Simulation summary

Q: What does B3LYP give for YAlCl6 [C2]?
A: The calculated Eg is 6.25 eV.

Q: What does HSE give for ordered Ta₁.₅Nb₀.₅O₃ [P-1] (ε = +2.4% along [100], all other strain components zero)?
A: The calculated Eg is 0.91 eV.